Calculated properties

We ran rev-vdW-DF2 on CH3C(CH)CHC(C)CH2(ads) → CH3C(C)CHC(C)CH2(ads) + H(ads) on the Ru(10-15) surface and found that its carbon-hydrogen distance in the activated complex (bond being broken) is 1.66 angstrom, its magnitude of the imaginary frequency at the transition state in the rigid-slab approximation is 797 cm^-1, its net charge on the adsorbate at the saddle point (Bader partitioning) is -1.13 e and its ZPE correction to the forward barrier is -0.14 eV.
We ran transition-state theory on rev-vdW-DF2//r²SCAN+rVV10 on the reaction [C4H10O3P]* + Ru(PhEt)(Et-chd) → [C4H10O3P]Ru(PhEt)* + Et-chd (Ru(PhEt)(Et-chd) = (1-ethyl-1,4-cyclohexadiene)(ethylbenzene)ruthenium) at a full inhibitor layer of butylphosphonic acid (bound by BuPO3H2 + OH* → PC4H10O3* + H2O; 0.7 per nm²) on methylated amorphous SiO2 as a model for SiOCH, with 2.8 Si–CH3 nm⁻² and 1.4 OH nm⁻² (1.45 nm² cell, gas at 10 Pa) (remark: not checked against measurements; from a constrained structure, not a true saddle; one patch of a glass that a learned potential made; the constraint may raise the top; the products lie above the transition state; the slab may have a lower form; with estimated vibrations) and found that its log10(net TOF / s⁻¹) at 150 °C, without competing reactions is -31.3, its log10(net TOF / s⁻¹) at 250 °C, without competing reactions is -25.3 and its log10(net TOF / s⁻¹) at 350 °C, without competing reactions is -21.3.
We ran LAK on r²SCAN geometries on an O atom (bonded to 2 In and 2 Zn; 3.89 Å from the defect) at interstitial H (charge +1; as a hydroxyl; nearest metals Ga at 2.4 Å, In at 2.7 Å, Zn at 2.9 Å, In at 2.9 Å and Zn at 3.2 Å) in reduced-density amorphous InGaZnO4 (ρ = 4.75 g cm⁻³) (remark: such values missed their lab check; a learned potential made the glass) and found that its electric quadrupole coupling constant C_Q of the O-17 nucleus is 1.91 MHz.
When an ordered alloy with Sc on 1 of 4 Al sites in aluminum nitride (space group P63mc, No. 186) (wurtzite structure, neutral Al3ScN4 cell of symmetry P3m1, Sc fills whole (0001) planes, in tension along [0001], other stresses relaxed) is calculated with HSE06 on r²SCAN geometries (remark: on a coarse k-mesh that may miss the band edges), the energy gap Eg at the strain where the r2SCAN stress is largest (top of the filled states to bottom of the empty states, vanishing if the solute adds free electrons or holes) is 2.93 eV.
When the abstraction reaction InF3 + H → InF2 + HF in the gas phase is calculated with PBE0-D3(BJ)//ωB97X-D3(BJ) (remark: the same calculation in ωB97M-V missed its lab check on activation energies), the enthalpy of activation at 298 K (doublet pathway, from separated reactants) is -8.9 kJ mol⁻¹.
We ran PBEsol (partly with r²SCAN force constants) + T-matrix and Boltzmann transport on the point defect N_As in zinc-blende gallium arsenide (neutral, 1e20 defects/cm³) (remark: the same calculation in r2SCAN missed its lab check) and found that its LTC at 300 K with a 20 nm boundary MFP is 5.01 W/m·K, its LTC at 300 K with a 100 nm boundary MFP is 10.2 W/m·K and its LTC at 300 K with a 1000 nm boundary MFP is 19.0 W/m·K.
When an O atom (bonded to 2 Ga and 1 Zn; 3.85 Å from the defect) at interstitial H (charge -1; as H on metal; nearest metals Zn at 1.5 Å, Ga at 2.1 Å, In at 3.3 Å, Zn at 3.4 Å and Ga at 3.5 Å) in In-Ga-Zn oxide (amorphous, 1:2:1 metal atomic ratio) is calculated with HSE06 on r²SCAN geometries (remark: such values missed their lab check; a learned potential made the glass; usually not the lowest form at this charge; includes a lasting rearrangement of the glass), the electric quadrupole coupling constant C_Q of the O-17 nucleus is 6.27 MHz.
We ran r²SCAN+rVV10//rev-vdW-DF2 on the reaction cyclo[CH(SiCl)CHCHCHCH]* → (Cp)* + SiCl* on Ni/Si-terminated NiSi(111) (remark: the same calculation in rev-vdW-DF2 missed its lab check; the saddle has no imaginary mode on a rigid slab) and found that its energy barrier for the surface reaction from the adsorbed initial state is 0.65 eV.
When an O vacancy in amorphous In-Ga-Zn oxide (In:Ga:Zn = 1:3:2) (168-atom sample no. 4) is calculated with HISS + transition-state theory with r²SCAN prefactors (remark: a learned potential made the glass; not checked against measurements; corrected for the glass's own relaxation), the log10 of the defect diffusion coefficient in cm²/s for charge state +2 at 100 °C is -26.6, the log10 of the defect diffusion coefficient in cm²/s for charge state +2 at 200 °C is -21.1, the log10 of the defect diffusion coefficient in cm²/s for charge state +2 at 300 °C is -17.5 and the log10 of the defect diffusion coefficient in cm²/s for charge state +2 at 400 °C is -15.0.
When the gas-phase dissociative electron attachment e⁻ + TiMeCl3 → TiMeCl2 + Cl⁻ is calculated with PBE0-D3(BJ)//ωB97X-D3(BJ) (remark: not checked against measurements), the thermochemical onset at 0 K is 0.64 eV.
When the neutral complex [Hf(C2O4)2(H2O)4] in water (square antiprismatic, singlet, ligand bound by 4 carboxyl O; ligand, in any protonation state: oxalate) is calculated with B3LYP-D4/C-PCM with 12 explicit outer waters, the average Hf–O(carboxyl) bond length is 2.189 angstrom, the average Hf–O distance to the coordinated water molecules is 2.245 angstrom, the number of hydrogen bonds donated to outer-sphere water molecules is 8 and the number of H-bonds accepted from outer-shell waters is 5.
When the reaction O(surface) + F2(g) → 2 F(surface) + 1/2 O2(g) on initially bare monoclinic HfO2 (-111) surface after exchanging 5.3 O nm⁻² for 2 F apiece (1.31 nm² cell) is calculated with r²SCAN+rVV10 (remark: not checked against measurements), the average reaction energy from zero to this coverage is -5.21 eV.